Simulation summary

1. Zr5Ge3 (P6_3/mcm, hexagonal), uniaxial strain ε = +3% along [0001]: PBEsol density of states within about 0.4 eV of the Fermi energy 0.571 states/eV per atom, uniaxial normal stress (compression negative) 6.368 GPa
2. Te (Pm-3m), started as Pmma: PBE+D3(BJ) density of states within about 0.4 eV of the Fermi energy 0.576 states/eV per atom, total-energy difference E − E_Pm-3m -0.47 meV atom⁻¹
3. Nb4O5S5 (P-1): LAK (remark: doubtful) density of states within about 0.4 eV of the Fermi energy 0.217 states/eV per atom
4. WV3SeTe7 (Pm), -0.5% biaxial strain in the (001) plane: r2SCAN density of states within about 0.4 eV of the Fermi energy 0.613 states/eV per atom